## RuVSi (P-62m, No. 189)
PET-OMat-S (machine-learned potential) results
lowest optical phonon at the zone centre (negative if imaginary): 47.44 cm⁻¹

## Cr3LiO8 (Pnnm, No. 58)
DFT-r2SCAN results
remark: not the ground state; doubtful
mean electron effective mass: 2.28 m_e

## CoEr2Ge2 (C2/m, No. 12)
DFT-PBE results
lattice constant a: 10.34 Å
lattice constant b: 4.169 Å
lattice constant c: 10.11 Å
β of the conventional cell: 117.4 °

## wurtzite MgTe (P63mc, No. 186), +2.4% [0001] uniaxial strain
DFT-PBE results
remark: without LO-TO splitting
highest zone-center phonon frequency: 251 cm-1

## SbBPAs (R3m)
MACE-MPA-0 (machine-learned potential) results
lowest optical phonon at the zone centre (negative if imaginary): 46.45 cm⁻¹

## Zn2GeSiN4 (P21), -3% uniaxial strain along [100]
MACE-MPA-0 (machine-learned potential) results
volume: 11.1 Å³/atom

## ordered Hf0.5Ti0.5Si (P21/m, No. 11)
DFT-PBE results
calculated band gap: 0.00 eV

## V2CO (P-6m2, No. 187)
PBEsol+U results
density of states within about 0.2 eV of the Fermi level: 0.353 states/eV per atom
mean Fermi velocity: 2.616 10⁵ m/s

## Mo2WTa (P2/m, No. 10)
PET-OMAD-S (machine-learned potential) results
volume: 15.9 Å³/atom

## VH2 (Fm-3m, No. 225), at the lattice parameters of TiH2
DFT-PBEsol results
mean Fermi velocity: 3.010 10⁵ m/s
shear modulus (Hill average): 75.88 GPa
Young's modulus (Hill average): 181.5 GPa
elastic constant C11: 203.0 GPa
elastic constant C12: 47.72 GPa
elastic constant C44: 74.73 GPa

## TiMo2WSe8 (P-6m2, No. 187)
GFN1-xTB (tight binding) results
remark: without LO-TO splitting
highest zone-center phonon frequency: 296 cm-1

## ordered PbZnS0.5Te1.5 (Pm, No. 6)
DFT-PBEsol results
mean electron effective mass: 0.12 m_e